{"compound": "orthorhombic SnBi", "space_group": "No. 69", "method": "r2SCAN+rVV10", "colour CIELAB (L*)": 89, "colour CIELAB (a*)": 4, "colour CIELAB (b*)": 1, "colour CIELAB (C*)": 4}